Computed values

Cd5OS4 (P21), start: HSE06 by derived from G0W0@HSE06 => G0W0 correction to the HSE06 band gap 0.51 eV
Pr2SnSi2Se8 (Cc) by derived from G0W0@HSE06 (remark: 4f levels left out) => G0W0 correction to the HSE06 band gap 0.63 eV
chalcopyrite BeGeAs2 by derived from G0W0@HSE06 => G0W0 correction to the HSE06 band gap 0.36 eV
BaMo2TeO9 (P21) by derived from G0W0@HSE06 => G0W0 correction to the HSE06 band gap 1.04 eV
DyWB4 (dysprosium tungsten boride) (Pbam) by derived from G0W0@HSE06 (remark: 4f levels left out) => G0W0 correction to the HSE06 band gap 0.05 eV
bixbyite In2O3 (Ia-3) by derived from G0W0@HSE06 => G0W0 correction to the HSE06 band gap 0.74 eV
NaGaSn2N4 (I-42m) by derived from G0W0@HSE06 => G0W0 correction to the HSE06 band gap 0.43 eV
Ca2Ta2O7 (calcium tantalum oxide) (Fd-3m) by derived from G0W0@HSE06 => G0W0 correction to the HSE06 band gap 1.15 eV
Ho2O2Te (I4/mmm) by derived from G0W0@HSE06 (remark: 4f levels left out) => G0W0 correction to the HSE06 band gap 0.73 eV
α-Zn2V2O7 by derived from G0W0@HSE06 => G0W0 correction to the HSE06 band gap 0.82 eV
Rb2Ge2Se5 (C2/c) by derived from G0W0@HSE06 => G0W0 correction to the HSE06 band gap 0.89 eV
Cs2Ta3Br9 (cesium tantalum bromide) (C2/m) by derived from G0W0@HSE06 => G0W0 correction to the HSE06 band gap 1.01 eV
Cd3Se2S (Cmc21), start: HSE06 by derived from G0W0@HSE06 => G0W0 correction to the HSE06 band gap 0.49 eV
Ca4Sb2Te (I-42d) by derived from G0W0@HSE06 => G0W0 correction to the HSE06 band gap 0.46 eV
CsBa2Ga2F11 (cesium barium gallium fluoride) (I4/mmm) by derived from G0W0@HSE06 => G0W0 correction to the HSE06 band gap 2.80 eV
K2Sn2Se5 (potassium tin selenide) (C2/c) by derived from G0W0@HSE06 => G0W0 correction to the HSE06 band gap 0.49 eV
Tl3PmS3 (thallium promethium sulfide) (P21/m) by derived from G0W0@HSE06 (remark: 4f levels left out) => G0W0 correction to the HSE06 band gap 0.49 eV
AlSiCN (Pmn21) by derived from G0W0@HSE06 => G0W0 correction to the HSE06 band gap 0.76 eV
ordered In0.75Al0.25N (Cm) by derived from G0W0@HSE06 => G0W0 correction to the HSE06 band gap 0.41 eV
Ca4N2S (Pnma), start: HSE06 by derived from G0W0@HSE06 => G0W0 correction to the HSE06 band gap 0.45 eV
BaNb2O3(AsO4)2 (R-3m) by derived from G0W0@HSE06 => G0W0 correction to the HSE06 band gap 0.97 eV
Al2CS (R-3m) by derived from G0W0@HSE06 => G0W0 correction to the HSE06 band gap 0.75 eV
ordered CdSe0.8S0.2 (P3m1) by derived from G0W0@HSE06 => G0W0 correction to the HSE06 band gap 0.49 eV
Sr2Ge2Se5 (P21/c) by derived from G0W0@HSE06 => G0W0 correction to the HSE06 band gap 0.54 eV